Calculated properties

| Formula | Space group | Case | Functional | Remark | Change of the cell's net moment with one Cl atom added [μB] |
|---|---|---|---|---|---|
| V3Ga2C (vanadium gallium carbide) | P4_132 | point defect Cl_{i} | r2SCAN meta-GGA | - | 0.00 |
| Sr-Pr-Sn compound SrPr4Sn15 | P4/mmm | point defect Cl_{i} | r2SCAN meta-GGA | 4f moments left out | 0.00 |